Calculated properties

DFT (PBEsol) run on Pr2Ag2ZnHgGa4 (C222) finished: net magnetic moment = 0.44 μB per atom
hybrid DFT (HSE06) run on LaIrGa3 (I4mm), on the lattice of LaNiGa3 finished: calculated band gap = 0.00 eV
DFT (PBEsol) run on GdBr2I (Cmcm) finished: density = 5.824 g/cm³, mean distance to the nearest neighbour = 2.964 Å, lattice constant a = 4.025 Å, lattice constant b = 13.91 Å, lattice constant c = 9.045 Å, mean distance from the Gd site to its 9 nearest neighbours = 3.117 Å
DFT (PBEsol) run on Al3PBiSb (P3m1) finished: volume = 26.9 Å³ per atom
DFT (r2SCAN) run on SrAl2O4 (Ama2) (remark: doubtful) finished: hole mass (harmonic mean over directions) = 1.947 m_e
DFT (PBEsol) run on Ru5Pt3 (Amm2) finished: lowest optical phonon at the zone centre (negative if imaginary) = 87.12 cm⁻¹, electron-phonon coupling constant λ = 0.569, electrons' mean free path at 300 K = 3.353 nm
TPSSh run on Cs2HgPbS4 (C2) finished: calculated band gap = 1.98 eV
MACE-MPA-0+D3(BJ) (machine-learned potential) run on Ga3AlNAs3 (Pm), +0.5% biaxial strain in the (001) plane finished: volume = 19.2 Å³ per atom
vdW-DF-C09 run on MgZn4Se2STe2 (Cm) finished: volume = 24.6 Å³ per atom
DFT (LDA) run on In2Al3As2Sb3 (R3m) finished: calculated smallest direct gap = 0.293 eV
mBJ run on perovskite KZnF3, +3% biaxial strain in the (001) plane, other dimensions held finished: calculated band gap = 6.70 eV
OFR2 run on TaNb3Mo2C3 (P3m1) (remark: doubtful: it includes the strain energy of another functional's geometry) finished: formation energy = -0.48 eV per atom